## RhCoTa (C2/m, monoclinic), -1% (001) biaxial strain
PET-OMat-S (machine-learned potential) results
remark: without LO-TO splitting
top optical phonon: 240 cm-1

## bismuth oxysulphide (Pnnm, orthorhombic)
PET-MAD-S 1.6 (machine-learned potential) results
remark: without LO-TO splitting
top optical phonon: 536 cm-1

## In2MgBa (Fm-3m, cubic)
optPBE-vdW results
remark: without LO-TO splitting
top optical phonon: 116 cm-1

## NiAs-type IrSn (P63/mmc), at 6 GPa
GAM results
remark: without LO-TO splitting
top optical phonon: 175 cm-1

## Ba5P4 (Cmce), +3% biaxial strain in the (001) plane, other dimensions held
DFT-r2SCAN results
remark: without LO-TO splitting
top optical phonon: 358 cm-1

## ZrLiNaSe3 (C2/m, monoclinic), -0.8% (001) biaxial strain
DFT-HSE06 results
remark: without LO-TO splitting
top optical phonon: 287 cm-1

## RbMgP (P4/nmm)
DFT-PBEsol results
remark: without LO-TO splitting
top optical phonon: 333 cm-1

## NaYSSe (Cmm2, orthorhombic), lattice fixed to that of YAgSSe
DFT-HSE06 results
remark: without LO-TO splitting
top optical phonon: 399 cm-1

## MnNi2Co (R-3m, rhombohedral)
DFT-PBEsol results
remark: without LO-TO splitting
top optical phonon: 290 cm-1

## Zr6ScGa2P3 (C2/m)
MACE-MPA-0 (machine-learned potential) results
remark: without LO-TO splitting
top optical phonon: 388 cm-1

## HfZrV2Ge2 (I4mm)
DFT-HSE06 results
remark: without LO-TO splitting
top optical phonon: 298 cm-1

## PdPtTi4 (P4/mmm, tetragonal)
DFT-HSE06 results
remark: without LO-TO splitting
top optical phonon: 336 cm-1

## Al2PSb (R3m, rhombohedral), uniaxially strained by +0.75% along [0001]
MACE-MPA-0 (machine-learned potential) results
remark: without LO-TO splitting
top optical phonon: 412 cm-1

## BeRb4As2 (R-3m, rhombohedral), lattice fixed to that of Cs4BeAs2
DFT-r2SCAN results
remark: without LO-TO splitting
top optical phonon: 741 cm-1

## Ga2Al2As3Bi (R3m, rhombohedral)
DFT-r2SCAN results
remark: without LO-TO splitting
top optical phonon: 357 cm-1

## CoTa4Si (I422, tetragonal)
DFT-PBEsol results
remark: without LO-TO splitting
top optical phonon: 429 cm-1